Calculated properties

When SrIr2 in Fd-3m is calculated with r2SCAN meta-GGA, the density of states at the Fermi level is 0.63 per eV per atom.
We ran r2SCAN meta-GGA on Mg2RhAg in Fm-3m and found that its density of states at the Fermi level is 0.37 per eV per atom.
When Mn2NiSi in I-4m2 is calculated with r2SCAN meta-GGA, the density of states at the Fermi level is 0.47 per eV per atom.
When La2MgRh2 in Immm is calculated with r2SCAN meta-GGA, the density of states at the Fermi level is 0.73 per eV per atom.